{"compound": "RuBe3", "space_group": "Pmmn", "system": "(101) surface", "method": "DFT (r2SCAN)", "work function [eV]": 4.55}